First-principles data

We ran r²SCAN+rVV10+SOC on Ta5MoPt10 (space group Immm) and found that its computed bandgap is 0.00 eV. We ran hybrid DFT (HSE06) on the (110) surface of Fe3Pd5 (space group P4/mmm) (7.6 Å thick layer) and found that its computed bandgap is 0.00 eV. We ran N12 on the (010) surface of Pd4Ni2Ge2Si (space group Amm2) (10.9 Å thick layer) and found that its computed bandgap is 0.00 eV. When the (001) surface of Zr2Ag4Zn3 (space group Fmmm) (20.1 Å thick layer) is calculated with hybrid DFT (HSE06), the computed bandgap is 0.00 eV. When K3Na2I5 (space group Immm) is calculated with DFT (r2SCAN), the computed bandgap is 4.40 eV. We ran DFT-PBEsol on the (010) surface of Hg3Se2Te (space group Cc) (20.0 Å thick layer) and found that its computed bandgap is 0.00 eV. We ran hybrid DFT (HSE06) on the (110) surface of Ba5Zn4Ga (space group P4/mmm) (5.6 Å film) and found that its computed bandgap is 0.00 eV. When a nanosheet of sodium zirconium chloride (space group R-3) (thickness 1 layer) is calculated with HSEsol, the computed bandgap is 5.17 eV. We ran hybrid DFT (HSE06) on TlIn3Sc4O8 (space group Pm) and found that its computed bandgap is 1.93 eV. When InAlBSb3 (space group Imm2) is calculated with hybrid DFT (HSE06) (remark: doubtful), the computed bandgap is 0.21 eV. We ran hybrid DFT (HSE06) on Sc4ZrRu5 (space group P4/mmm) and found that its computed bandgap is 0.00 eV. When the (100) surface of La3Ni2N3P2 (space group I4/mmm) (5.7 Å thick layer) is calculated with r²SCAN+rVV10, the computed bandgap is 0.00 eV.